Calculated properties

## Ca3 Ga2 O6 (I4/mmm)
DFT (LDA) results
remark: doubtful: it includes the strain energy of another functional's geometry
E_f: -2.83 eV per atom

## Cu1 Fe1 Zr3 (C2/m)
PET-OMat-S (machine-learned potential) results
remark: doubtful
E_f: -0.12 eV per atom

## C1 N2 Ti9 Zn3 (P-3m1)
DFT (PBEsol) results
E_f: -0.85 eV per atom

## Ge1 Si3 V1 W1 (P4mm)
MACE-MPA-0 (machine-learned potential) results
E_f: -0.31 eV per atom

## Hf2 S1 Te3 (C2/m)
r2SCAN+D3(BJ) results
E_f: -1.19 eV per atom

## Nb5 Te4 (I4/m)
hybrid DFT (HSE06) results
remark: doubtful: it includes the strain energy of another functional's geometry
E_f: -0.51 eV per atom

## Ir1 Nb1 Ta1 Ti1 (F-43m)
MS-B86bl results
remark: doubtful: it includes the strain energy of another functional's geometry
E_f: -0.50 eV per atom

## Al1 Au2 Zr1 (Fm-3m)
DFT (LDA) results
remark: doubtful: it includes the strain energy of another functional's geometry
E_f: -0.59 eV per atom

## Hf1 Zr2 (Cmcm)
DFT (PBEsol) results
E_f: 0.00 eV per atom

## Cd2 Pb1 Se1 Sn2 Te4 (Cmmm)
DFT (r2SCAN) results
E_f: -0.38 eV per atom

## In1 La1 O3 (Imma)
AM05 results
remark: doubtful: it includes the strain energy of another functional's geometry
E_f: -2.48 eV per atom

## Na3LiB4C4 (P-6m2)
DFT (r2SCAN) results
E_f: -0.20 eV per atom